Calculated properties

Cl₂N₃SSeV in P-1
functional: HSE06+D3
computed band-gap energy: 1.86 eV

CaNi₂O₈P₂ in R-3, neutral O-site vacancy (1-fold site), 52-atom cell
functional: r²SCAN
mean outward relaxation of the nearest neighbours around the defect: -0.145 Å
greatest distance moved by any host atom: 0.184 Å

AuZn₅(10-10) slab in P-62m, 16.5 Å film
functional: HSE03
computed band-gap energy: 0.00 eV

Ba₃Cu₂Pd₂ in C2/m
functional: GGA-PBEsol
formation energy from the elements: -0.26 eV per atom

Zr5FeSb3 in P63/mcm, Sn substituting for Sb, 1 in 12
functional: PBEsol+DMFT
largest local d moment surviving at long times in the paramagnet: 1.306 μ_B
maximum short-time (τ = 0) d-shell moment: 2.076 μ_B

AgBaF₆(010) slab in C2/m, 7.7 Å film
functional: GGA-PBEsol
computed band-gap energy: 0.00 eV

Al₂Cu₂Pt₃ in R3m, Ag-on-Pt substitution (next to 3 Al, 3 Cu and 6 Pt), 16.7% Ag
functional: BEEF-vdW
density of states N(E) averaged over approximately EF ± 0.4 eV: 0.431 states/eV per atom

Pb4Sn3S5Se2 in Cm
functional: r²SCAN
a: 7.303 Å
b-axis lattice constant: 4.218 Å
c-axis length: 24.22 Å

AgScY₂(110) slab in P4/mmm, 9.9 Å film
functional: GGA-PBEsol
density of states N(E) averaged over approximately EF ± 0.2 eV: 1.438 states/eV per atom

Hf₂La₂O₅Se₂(101) slab in I4/mmm, 4.0 Å film
functional: HSE
nearest-neighbor distance averaged over all atoms: 2.244 Å
film thickness (nucleus to nucleus): 2.818 Å
shortest interatomic distance: 1.913 Å

SSb₆Te₈, 2D sheet
functional: HSE
remark: doubtful
conduction band minimum below the vacuum level: 4.40 eV

Co₃Fe₂, film with its surfaces parallel to the (0001) planes, about 10 Å thick ({111} on the underlying cubic axes)
functional: HISS
remark: not the ground state; doubtful
vacuum work function: 4.92 eV